Calculations on a (010)-oriented surface of CuHgSI (space group Pna21, No. 33) (thickness t = 4.2 Å) with GAM yield a theoretical E_g of 1.78 eV.

With PBEsol, we obtain for the neutral H interstitial (H_i) in SrRh4Ga6 (space group P-6m2, No. 187) (calculated in a cell of 33 atoms) a near-Fermi-level density of states (DOS, window half-width ≈ 0.4 eV) of 0.404 states/eV per atom.

Calculations on Nb4VSn2 (space group R-3m, No. 166) with SevenNet-0 (machine-learned potential) yield a volume of 18.7 Å^3/atom.

With CAM-B3LYP, we obtain for S incorporated on the O sublattice (S_O) in CsRbSn2O3 (space group R-3m, No. 166) (1 out of 12) a theoretical widest band gap in the vicinity of the Fermi level of 4.816 eV and a theoretical E_gap (HOMO-LUMO) of 4.816 eV.

With LDA, we obtain for the (10-10) surface of Zr3Pt2AuAl3 (space group P-62m) (11.8 Å film) a near-Fermi-level density of states (DOS, window half-width ≈ 0.2 eV) of 0.627 states/eV per atom.

Calculations on In3PAs2 (space group Imm2, No. 44) with r2SCAN yield a volume of 27.5 Å^3/atom.

Calculations on BaSrMgGa2As4 (space group Cm, No. 8) with WC (remark: doubtful: it includes the strain energy of another functional's geometry) yield an energy relative to the composition-weighted average of Sr2MgGa2As4 and Ba2MgGa2As4 in their C2/m forms of 3.725 meV per atom.

With HSE06, we obtain for a (10-10)-oriented surface of PdNi5 (space group P-3m1, No. 164) (thickness t = 11.0 Å) a theoretical E_g of 0.00 eV.

Calculations on the (100) surface of Co2AgCu (space group I4/mmm) (3.6 Å film) with optB86b-vdW+SOC yield a near-Fermi-level density of states (DOS, window half-width ≈ 0.2 eV) of 1.154 states/eV per atom, a largest local magnetic moment (spin contribution) of 1.830 μB and a largest absolute orbital contribution to an atom's magnetic moment of 0.123 μB.

With r²SCAN+SOC, we obtain for an atomically thin sheet of NbWS2Se2 (space group C2/m, No. 12) (thickness 1 layer) a near-Fermi-level density of states (DOS, window half-width ≈ 0.2 eV) of 0.457 states/eV per atom.

With PBEsol, we obtain for the (100) surface of TiVN (space group P4/nmm) (6.0 Å film) an electron work function of 3.51 eV.

Calculations on a (001)-oriented surface of LaSbO4 (lanthanum orthoantimonate) (space group I41/a, No. 88) (thickness t = 11.6 Å) with HSE06 yield a theoretical direct band gap of 4.597 eV.

With PBEsol, we obtain for Mg4Ag2Au4InHg (space group P2/m, No. 10) a volume of 17.9 Å^3/atom.

With LDA, we obtain for a (100)-oriented surface of MgHfBi (space group P4/nmm, No. 129) (thickness t = 10.8 Å) (remark: doubtful: it includes the strain energy of another functional's geometry) a surface energy γ of 1.25 J/m².

With HSE06, we obtain for Ni incorporated on the Ti sublattice (Ni_Ti) in B11 TiAu (space group P4/nmm, No. 129) (1 out of 16) a near-Fermi-level density of states (DOS, window half-width ≈ 0.4 eV) of 0.442 states/eV per atom.

Calculations on a neutral vacancy on the W sublattice (V_W) (next to 7 Nb and 1 W) in Nb13W3 (space group Amm2, No. 38) (32-atom cell, Nb-rich growth conditions) with PBEsol yield an energy of formation of 2.93 eV.